DFT results

HfF4(100) with one added HfF4 unit, ligand transfer F* + SiHCl(CH3)2 → Cl* + SiHF(CH3)2, which hands Cl to the added Hf atom (originally bonded to 6 F), 1.52 nm² cell
functional: r2SCAN+rVV10
remark: not checked against measurements
energy of the deepest well located, relative to the separated reactants: -1.27 eV
reaction energy from the strongest-bound state located to the separated products: 1.13 eV

fluorinated wurtzite ZnO(10-10) with 11.9 F/nm², ligand transfer F* + SiCl3(CH3) → Cl* + SiFCl2(CH3), which hands Cl to a top Zn atom (originally bonded to 4 F and 1 O), 1.34 nm² cell
functional: RPBE//r2SCAN+rVV10
remark: not checked against measurements; the surface is metastable, as it has a lower form
energy of the deepest well located, relative to the separated reactants: -0.38 eV
reaction energy from the strongest-bound state located to the separated products: -0.49 eV